At the PBEsol on rescaled r2SCAN geometries level, the substitutional-interstitial Al-O pair (Al on the Cu site) in Cu (Fm3̄m) (108-atom host supercell) (remark: not checked against measurements; only an order of magnitude, with no vibrational entropy) shows a log₁₀ K_pair at 100 °C (dilute-limit equilibrium ratio of pair concentration to the product of isolated-solute concentrations, all per host atom) of 9.5 and a log₁₀ K_pair at 400 °C (dilute-limit equilibrium ratio of pair concentration to the product of isolated-solute concentrations, all per host atom) of 5.6.
According to DFT-r2SCAN, a pair of nitrogen interstitials in Al (Fm3̄m) (108-atom host supercell) (remark: not checked against measurements; the interaction reaches far, so further shells and periodic images may matter; only an order of magnitude, with no vibrational entropy) has a log₁₀ K_pair at 100 °C (dilute-limit equilibrium ratio of pair concentration to the product of isolated-solute concentrations, all per host atom) of 5.4 and a log₁₀ K_pair at 400 °C (dilute-limit equilibrium ratio of pair concentration to the product of isolated-solute concentrations, all per host atom) of 3.2.